Calculated properties

formula  symmetry  system  functional  remark  result
Zr2CoIr2CuAl2  P-4m2  193Ir Mössbauer spectrum  r2SCAN  -  mean isomer shift δ with respect to metallic iridium 1.25 mm/s
FeH10C8O12  P-1, no. 2  -  r2SCAN+U+rVV10  -  compression modulus 34 GPa
β-potassium sulfate  -  -  r2SCAN  -  B/G ratio 1.86; speed of longitudinal sound waves 4.69 km s⁻¹; transverse elastic wave velocity v_t 2.63 km s⁻¹; average speed of sound 2.92 km s⁻¹; Debye temperature θ_D 350 K; minimum lattice thermal conductivity κ_min 0.90 W/m-K
Ir2 O1 Y6  P2_1/c, no. 14  -  r2SCAN  -  E_f -1.22 eV/atom
Rb2BaPu2O7  I4/mmm  -  r2SCAN shifted to the HSE06 gap  -  refractive index n (λ → ∞) 2.03; optical permittivity ε_opt 4.10; RI at 589 nm 2.10; long-wavelength birefringence 0.067; double refraction for 589 nm light 0.074; direct absorption onset at α = 1 μm⁻¹ 2.93 eV
Ti4Mo2Si3C3  C2/c  -  r2SCAN  -  volume per atom 12.7 Å³ per atom
Cs1 Pa1 Sb2  R-3m, no. 166  -  HSE06  -  calculated E_g^dir 1.56 eV; calculated band gap in the presence of spin-orbit coupling 1.12 eV; calculated smallest direct gap including spin–orbit coupling (SOC) 1.47 eV
BaAgAuGeS4  C2  -  r2SCAN+rVV10 shifted to the HSE06 gap  -  refractive index n (λ → ∞) 2.50; optical permittivity ε_opt 6.24; RI at 589 nm 2.67; long-wavelength birefringence 0.153; double refraction for 589 nm light 0.195; direct absorption onset at α = 1 μm⁻¹ 2.69 eV
Ca1 Cu2 Ge2  I4/mmm, no. 139  -  r2SCAN  -  occupation n_3d per Cu atom 9.7; band center ε_3d − E_F of occupied Cu states -3.35 eV; occupation n_4s per Ge atom 1.5; band center ε_4s − E_F of occupied Ge states -8.88 eV; occupation n_4p per Ge atom 3.5; band center ε_4p − E_F of occupied Ge states -3.06 eV
As1 C1 Ge1 Sc4  I4mm, no. 107  -  r2SCAN  -  principal EFG component V_zz at the As site -6.80 ×10²¹ V/m²; EFG asymmetry parameter η at the As site 0.00; magnitude of C_Q(As) 51.1 MHz; highest pure quadrupole resonance frequency of arsenic 25.6 MHz
Cr1 Ga2 O8 Sb1  Cmmm, no. 65  -  r2SCAN+U  -  Cr–O nearest-neighbor distance 1.82 Å; Sb–O nearest-neighbor distance 1.93 Å; Ga–O nearest-neighbor distance 1.95 Å
Cr1 Cu1 Pt2  I4/mmm, no. 139  -  r2SCAN  metallic, and in good metals electrons carry most of the heat  B/G ratio 2.24; speed of longitudinal sound waves 4.69 km s⁻¹; transverse elastic wave velocity v_t 2.48 km s⁻¹; average speed of sound 2.77 km s⁻¹; Debye temperature θ_D 343 K; minimum lattice thermal conductivity κ_min 0.93 W/m-K
Cs1 H5 N2  Pnma, no. 62  -  GW (G0W0@r2SCAN)  -  calculated E_g^dir 5.29 eV; Z factor at the valence band edge 0.78; Z factor at the conduction band edge 0.86; calculated band gap in the presence of spin-orbit coupling 5.28 eV; calculated smallest direct gap including spin–orbit coupling (SOC) 5.30 eV
TiW2Ru5B2  P4/mbm  -  r2SCAN  -  unscreened free-carrier plasma energy ħω_p 3.02 eV; minimum unscreened plasma energy over polarizations 1.38 eV; solar absorptance of an opaque sample 44 %; visible light transmittance of a 10 nm film 12 %; hyperbolic spectral bandwidth Δ(ħω) 0.35 eV; average interband ε₂ between 800 and 2500 nm 19
La1 N1 P1 Ru1  P4/nmm, no. 129  -  r2SCAN  -  avg. Bader charge (La) 1.76 e; avg. Bader charge (Ru) -0.26 e; avg. Bader charge (P) 0.46 e; avg. Bader charge (N) -1.97 e
Al2 Bi1 Ga1 S6  C2/c, no. 15  -  r2SCAN+rVV10  -  Al–S nearest-neighbor distance 2.19 Å; Ga–S nearest-neighbor distance 2.27 Å; Bi–S nearest-neighbor distance 2.68 Å
B2 Cs1 I8 Tl1  R-3, no. 148  -  r2SCAN+rVV10  -  occupation n_5p per I atom 5.1; barycentre of the filled part of the I 5p band referenced to the valence band edge E_v -1.57 eV
Cu2 Mg7 Y3  R-3m, no. 166  -  r2SCAN  -  volume per atom 23.0 Å³ per atom
Rh2 Ru3 V3  Pmmm, no. 47  -  r2SCAN  -  electronic DOS at the Fermi energy 0.92 per eV per atom
Lu1 Ni1 Rb1 S3  P2_1/m, no. 11  -  HSE06  -  calculated VBM–CBM gap 1.65 eV
Li2MnGe3O8  R-3m  -  r2SCAN+U  -  avg. Bader charge (Li) 0.91 e; avg. Bader charge (Mn) 1.53 e; avg. Bader charge (Ge) 2.49 e; avg. Bader charge (O) -1.35 e
Ce1 Se4 Zr1  C2/m, no. 12  -  r2SCAN+rVV10  -  Zr–Se nearest-neighbor distance 2.68 Å; Ce–Se nearest-neighbor distance 2.84 Å
Zn3FeInO6  R3m  -  r2SCAN+U  -  volume per atom 11.9 Å³ per atom
Ti3Co2Al3  P-62m  -  r2SCAN  -  G 84.6 GPa; Young modulus 211 GPa; Poisson coefficient 0.25; mass per unit volume 4.86 g/cm³; bulk modulus 137 GPa; Ranganathan–Ostoja-Starzewski anisotropy index 0.02